Computed values

Q: What does r²SCAN give for tetragonal CaAc2O4 in I4/mmm, No. 139 (remark: doubtful)?
A: The hole conductivity effective mass (directional harmonic mean) is 0.955 m₀.

Q: What does r²SCAN give for tetragonal LaPbO2Br in I4mm, No. 107?
A: The hole conductivity effective mass (directional harmonic mean) is 2.494 m₀, the Hill-averaged shear modulus GH is 21.86 GPa, the VRH-averaged elastic modulus E is 53.91 GPa, the second-order elastic constant C11 is 101.2 GPa and the second-order elastic constant C12 is 43.10 GPa.

Q: What does r²SCAN give for triclinic BaSi7P10 in P1, No. 1 (-1.6% biaxial strain in the (001) plane)?
A: The hole conductivity effective mass (directional harmonic mean) is 1.020 m₀, the E_strained − E_unstrained is 5.121 meV per atom and the mean in-plane stress (negative in compression) is -2.483 GPa.

Q: What does SG4 give for triclinic C20H10N4O2 in P-1, No. 2 (at 1 GPa)?
A: The hole conductivity effective mass (directional harmonic mean) is 2.817 m₀.

Q: What does r²SCAN give for tetragonal K2GeBr6 in I4/m, No. 87 (remark: doubtful)?
A: The hole conductivity effective mass (directional harmonic mean) is 1.403 m₀.

Q: What does r²SCAN+D3(BJ) give for triclinic C14H12F12I2N2 in P-1, No. 2 (at 2 GPa) (remark: doubtful)?
A: The hole conductivity effective mass (directional harmonic mean) is 4.082 m₀.

Q: What does SG4 give for orthorhombic InAl3P2Sb2 in Cmm2, No. 35?
A: The hole conductivity effective mass (directional harmonic mean) is 0.321 m₀, the Hill-averaged shear modulus GH is 30.62 GPa, the VRH-averaged elastic modulus E is 79.33 GPa, the VRH Poisson's ratio is 0.296 and the Vickers hardness predicted by an empirical model is 4.623 GPa.

Q: What does r²SCAN give for rhombohedral SrBiFeTiO6 in R3, No. 146 (remark: not the ground state; doubtful)?
A: The hole conductivity effective mass (directional harmonic mean) is 1.090 m₀.

Q: What does vdW-DF2 give for triclinic C16H22Br6F2As2Sn in P-1, No. 2 (remark: doubtful)?
A: The hole conductivity effective mass (directional harmonic mean) is 2.703 m₀.

Task: estimate the TASK result for BaSrSnS4 in I4mm.
Answer: hole conductivity effective mass (directional harmonic mean) 1.008 m₀

Q: What does r²SCAN+D3(BJ) give for monoclinic B2S2O9 in C2, No. 5 (+1.5% biaxial strain in the (001) plane, other dimensions held)?
A: The hole conductivity effective mass (directional harmonic mean) is 2.630 m₀, the E_strained − E_unstrained is 2.015 meV per atom and the mean in-plane stress (negative in compression) is 2.790 GPa.

Task: estimate the GGA-PBEsol result for Rb2CdGeSe4 in I-4 (+4.5% shear strain between [100] and [001]).
Answer: hole conductivity effective mass (directional harmonic mean) 0.641 m₀, E_strained − E_unstrained 1.756 meV per atom and τ 0.398 GPa

Q: What does GGA-PBEsol give for monoclinic Y2C3N6 in C2/m, No. 12 (+2.4% biaxial strain in the (001) plane) (remark: doubtful)?
A: The hole conductivity effective mass (directional harmonic mean) is 1.457 m₀.

Task: estimate the SCAN result for rhombohedral Ge4SSeTe2 in R3m, No. 160 (R3m order with 30% unlike pairs).
Answer: hole conductivity effective mass (directional harmonic mean) 0.311 m₀

Task: estimate the GGA-PBEsol result for tetragonal Cd5S4Te in I-4, No. 82.
Answer: hole conductivity effective mass (directional harmonic mean) 0.240 m₀

Q: What does rev-vdW-DF2 give for WSSe in Pm (+2.25% uniaxial strain along [001], other dimensions held)?
A: The hole conductivity effective mass (directional harmonic mean) is 0.868 m₀, the E_strained − E_unstrained is 1.102 meV per atom and the axial stress under uniaxial loading (tensile positive) is 0.906 GPa.